{"formula": "half-Heusler NiScSb", "sg": "F-43m, No. 216", "case": "neutral antimony vacancy (V(Sb)), 48-atom simulation cell", "xc": "r²SCAN", "net spin moment of the cell [μB]": 1, "largest spin moment on one atom [μB]": 0.054}
{"formula": "orthorhombic GeSi3O8", "sg": "Immm, No. 71", "case": "neutral silicon vacancy (V(Si)) (site 1 of 2), 48-atom simulation cell", "xc": "r²SCAN", "net spin moment of the cell [μB]": 3.926, "largest spin moment on one atom [μB]": 0.576}
{"formula": "rhombohedral AlScN2", "sg": "R-3m, No. 166", "case": "neutral scandium vacancy (V(Sc)), 28-atom simulation cell", "xc": "mBJ", "net spin moment of the cell [μB]": 2.926, "largest spin moment on one atom [μB]": 0.341}
{"formula": "rhombohedral Pt2Ti2GeSi", "sg": "R3m, No. 160", "case": "neutral titanium-on-platinum antisite defect (Ti(Pt)) (next to 1 Ge, 3 Si and 4 Ti), 24-atom simulation cell", "xc": "LDA", "remark": "doubtful: the moment doesn't fit the electron count, so bands are partly filled on this k-mesh", "net spin moment of the cell [μB]": 3.842, "largest spin moment on one atom [μB]": 0.843}